First-principles data

Task: estimate the MACE-MPA-0 (machine-learned potential) result for Cu3O (space group P6_322, no. 182) (fixed Cu3N cell).
Answer: lowest zone-centre optic mode frequency (negative when imaginary) 76.51 cm^-1

Q: What does hybrid DFT (HSE06) give for NbCd2 (space group P6/mmm)?
A: The lowest zone-centre optic mode frequency (negative when imaginary) is 42.43 cm^-1.